When CaRhIn (Pnma) is calculated with DFT-r2SCAN, the degree of current spin polarization (negative when minority-spin dominated) is 0.0 % and the plasma energy ratio max(ħω_p)/min(ħω_p) is 1.18.
When LaTiNbO6 (P3) is calculated with DFT-r2SCAN, the formation energy is -3.39 eV/atom.
When Sr2GeS4 (P21/m) is calculated with DFT-HSE06, the calculated bandgap energy is 3.41 eV.
When Li4TiAlB4 (R-3m) is calculated with DFT-r2SCAN, the formation energy is -0.42 eV/atom.
We ran DFT-r2SCAN on HfGa2 (Imma) and found that its formation energy is -0.49 eV/atom.
When FeTi2S4 (Fd-3m) is calculated with DFT-r2SCAN, the atomic volume is 18.4 Å^3/atom.
When cubic Laves phase TiCo2 is calculated with DFT-r2SCAN, the crystal density is 7.36 g/cm³, the formation energy with respect to competing phases is 48 meV/atom, the cohesive energy per atom is 4.94 eV/atom and the Fermi-level density of states is 0.72 per eV per atom.
We ran DFT-r2SCAN on La2BeN2 (I4/mmm) and found that its formation energy is -1.21 eV/atom.
When RaGe(BO3)2 (R-3) is calculated with DFT-r2SCAN, the atomic volume is 12.2 Å^3/atom.
We ran DFT-HSE06 on Tl2NiMnO6 (R3) and found that its net spin moment is 0.50 μB per atom.
We ran DFT-r2SCAN on HgMoO4 (Pmn21) and found that its crystal density is 6.31 g/cm³, its formation energy with respect to competing phases is 70 meV/atom and its cohesive energy per atom is 4.42 eV/atom.
We ran a learned potential, on a structure that the potential relaxed and DFT didn't on ScMg2Al3 (P-3m1) and found that its volume of the MLFF-optimized structure without DFT optimization is 18.74 Å^3/atom, its formation energy from a machine-learning potential on its own relaxed structure without DFT relaxation is -0.221 eV/atom and its energy relative to competing phases from a machine-learning potential, on a geometry optimized with the potential but not with DFT is 84 meV/atom.